RuIr4 [R-3m] | PBEsol | lowest optical-branch frequency at the BZ center (negative for an imaginary mode): 82.17 cm-1
Rb2CdZn2O4 [C2/m, #12] | MACE-MPA-0 (machine-learned potential) | lowest optical-branch frequency at the BZ center (negative for an imaginary mode): 32.87 cm-1
Cu3SbTe4 [Pmn2_1, #31] | PBEsol | lowest optical-branch frequency at the BZ center (negative for an imaginary mode): 31.24 cm-1
Ca5ZnO6 [C2/m, #12] | PBEsol | lowest optical-branch frequency at the BZ center (negative for an imaginary mode): 49.76 cm-1
Ta3Al2 [P4/mbm] | PET-OMAD-S (machine-learned potential) | lowest optical-branch frequency at the BZ center (negative for an imaginary mode): 81.35 cm-1
CoPt [I4_1/amd, #141] | PBEsol | lowest optical-branch frequency at the BZ center (negative for an imaginary mode): 137.9 cm-1
Rh2Ga2Ge [P-3m1] | PBEsol | lowest optical-branch frequency at the BZ center (negative for an imaginary mode): 122.2 cm-1
CaAl2Te4 [P4/nbm, #125] | GAM | lowest optical-branch frequency at the BZ center (negative for an imaginary mode): 32.96 cm-1 | orientationally averaged electronic relative permittivity εr,∞: 7.410 | mean long-wavelength refractive index: 2.722
In2AlPSb2 [I-4m2] | PET-OMat-S (machine-learned potential) | lowest optical-branch frequency at the BZ center (negative for an imaginary mode): 46.11 cm-1
VPd11 [Cmmm, #65] | MEAM (force field) | lowest optical-branch frequency at the BZ center (negative for an imaginary mode): 100.2 cm-1
Mg2Ta2O7 [P-1, #2] | PBEsol | lowest optical-branch frequency at the BZ center (negative for an imaginary mode): 101.4 cm-1 | orientationally averaged electronic relative permittivity εr,∞: 3.981 | mean long-wavelength refractive index: 1.995
Pt2Cu5 [C2/c, #15] | PET-OMat-S (machine-learned potential) | lowest optical-branch frequency at the BZ center (negative for an imaginary mode): 67.49 cm-1
NaZr2AsTe2 [R-3m, #166] | PET-OMat-S (machine-learned potential) | lowest optical-branch frequency at the BZ center (negative for an imaginary mode): 75.31 cm-1
NiAg2Al5 [R3m, #160] | PET-OMat-S (machine-learned potential) | lowest optical-branch frequency at the BZ center (negative for an imaginary mode): 40.29 cm-1
Zr2NbBi [P4/mmm] | PBEsol | lowest optical-branch frequency at the BZ center (negative for an imaginary mode): 117.8 cm-1
Pt4CuAl3 [Fmmm, #69] | PET-OMAD-S (machine-learned potential) | lowest optical-branch frequency at the BZ center (negative for an imaginary mode): 68.00 cm-1
Sr2MgBi2 [Cmc2_1, #36] | PBEsol | lowest optical-branch frequency at the BZ center (negative for an imaginary mode): 44.97 cm-1
VPd [P4/mmm, #123] | PBEsol | lowest optical-branch frequency at the BZ center (negative for an imaginary mode): 170.0 cm-1
CdHg2STe2 [Cmc2_1, #36] | Stillinger-Weber (force field) | lowest optical-branch frequency at the BZ center (negative for an imaginary mode): 46.11 cm-1
La2Ni2Ag [P4/mbm, #127] | SevenNet-0 (machine-learned potential) | lowest optical-branch frequency at the BZ center (negative for an imaginary mode): 48.86 cm-1
Ra2SrPo3 [P-3m1] | PBEsol | lowest optical-branch frequency at the BZ center (negative for an imaginary mode): 41.57 cm-1
Sr2Pd2Ga [Immm, #71] | PBEsol | lowest optical-branch frequency at the BZ center (negative for an imaginary mode): 91.51 cm-1
diindium pentatelluride (In2Te5) [C2/m, #12] | PET-OMAD-S+D3(BJ) (machine-learned potential) | lowest optical-branch frequency at the BZ center (negative for an imaginary mode): 35.67 cm-1
ZrTa2Si2 [P4/mbm, #127] | MACE-MPA-0 (machine-learned potential) | lowest optical-branch frequency at the BZ center (negative for an imaginary mode): 79.68 cm-1